Simulation summary

compound  symmetry  method  result
La2NiCuZn4  #38  DFT (r2SCAN)  occupation n_5d per La atom 2.9; occupied La 5d band centre relative to EF -2.41 eV; occupation n_4f per La atom 0.2; occupied La 4f band centre relative to EF -1.53 eV; occupation n_3d per Ni atom 9.0; occupied Ni 3d band centre relative to EF -1.87 eV
Pb2MgTeO8  #65  DFT (r2SCAN)  electron effective mass along c 0.19 mₑ; electron effective mass along [010] 0.20 mₑ; conduction-band effective mass along a 0.21 mₑ
AgMg2SnSe4  #121  r2SCAN+rVV10  zz component of the Sn electric-field-gradient tensor in its principal axis system -2.77 ×10²¹ V/m²; ηQ(Sn) 0.00; zz component of the Se electric-field-gradient tensor in its principal axis system 16.6 ×10²¹ V/m²; ηQ(Se) 0.07
In2PoS4  #87  r2SCAN+rVV10  nearest-neighbour bond length d(In–S) 2.49 angstrom; nearest-neighbour bond length d(Po–S) 2.77 angstrom
PbPaCl6  #163  r2SCAN+rVV10  DOS effective mass md* of the conduction band 5.5 mₑ; effective density of states in the conduction band at 300 K 3.3e+20 cm⁻³; E(next same-spin CB) − E(lowest CB) 0.00 eV; energy offset to the CBM of the other spin channel 0.38 eV; effective hole mass for density of states calculations 26 mₑ; effective density of states in the valence band at 300 K 3.4e+21 cm⁻³
MgNi2O3  P-3m1  GW (G₀W₀@r2SCAN)  calculated Eg 4.42 eV
Pt5In  #12  DFT (r2SCAN)  occupation n_5d per Pt atom 9.0; occupied Pt 5d band centre relative to EF -3.17 eV; occupation n_5s per In atom 1.1; occupied In 5s band centre relative to EF -7.20 eV; occupation n_5p per In atom 2.2; occupied In 5p band centre relative to EF -4.68 eV
La6Au2CO  #14  DFT (r2SCAN)  zz component of the C electric-field-gradient tensor in its principal axis system -0.33 ×10²¹ V/m²; ηQ(C) 0.25; zz component of the O electric-field-gradient tensor in its principal axis system -0.60 ×10²¹ V/m²; ηQ(O) 0.89; magnitude of CQ(O) 0.371 MHz; position of the highest-frequency peak in the oxygen NQR spectrum 0.100 MHz
ErMg2  P63/mmc  DFT (r2SCAN)  λ_dip (reflectance) 550 nm; reflectance at the dip 46 %
Ti2RuPdSb2  #122  r2SCAN shifted to the HSE06 gap  long-wavelength index of refraction 4.23; ε∞ 17.9; index of refraction n for 589 nm light 5.85; birefringence in the long-wavelength limit 0.017; birefringence at 589 nm 0.386; direct absorption onset at α = 1 μm⁻¹ 1.46 eV
Ag4OF2  I4/mmm  DFT (r2SCAN)  nearest-neighbour bond length d(Ag–F) 2.08 angstrom; nearest-neighbour bond length d(Ag–O) 2.15 angstrom
K2UBrCl6  #1  r2SCAN+U  net spin moment 0.10 μ_B/atom
C6H6N2O4S  #4  r2SCAN+rVV10  DOS effective mass md* of the conduction band 10 mₑ; effective density of states in the conduction band at 300 K 8.3e+20 cm⁻³; energy separation to the next conduction band 0.00 eV; valence-band hole effective mass 8.5 mₑ; effective hole mass for density of states calculations 6.5 mₑ; effective density of states in the valence band at 300 K 4.2e+20 cm⁻³
Li2AgIn  #216  DFT (r2SCAN)  modulus of rigidity (G) 20.9 GPa; tensile modulus 54.8 GPa; Poisson ratio (ν) 0.31; volumetric mass density 5.61 g/cm³; bulk modulus (K) 48.6 GPa; A^U 3.9
Ca3V5O12  C2/c  r2SCAN+U  nearest-neighbour bond length d(V–O) 1.78 angstrom; nearest-neighbour bond length d(Ca–O) 2.37 angstrom
TiCu2Ga3  #65  DFT (r2SCAN)  stiffness coefficient c44 68.4 GPa; stiffness coefficient c55 71.2 GPa; stiffness coefficient c66 72.5 GPa